We ran HSE06 on Mg_Al–Va_Al in AlN (charge 0, spin 1, about Cs symmetry, nucleus: Al with 4 N at 1.85 to 1.90 Å, 4.65 Å from the atom with the most spin, mean of 2 alike) (remark: the ground state is unsure; may be spin-contaminated; the isotropic part lacks core polarization) and found that its isotropic ²⁷Al hyperfine coupling a is 14.8 MHz and its axial ²⁷Al hyperfine coupling b (A∥ = a + 2b) is -0.78 MHz.
We ran DD-PBE0 on HSE06 geometries on the Mg_Al defect in θ-Al2O3 in C2/m, monoclinic (charge 0, spin 1/2, on the Al site with 6 O at a mean 1.93 Å, about C1 symmetry, nucleus: Al with 6 O at 1.87 to 1.96 Å, 1.96 Å from the atom with the most spin) (remark: HSE06, which gave the structure, may spread the hole too far; the isotropic part lacks core polarization) and found that its isotropic ²⁷Al hyperfine coupling a is -15.5 MHz and its axial ²⁷Al hyperfine coupling b (A∥ = a + 2b) is 1.15 MHz.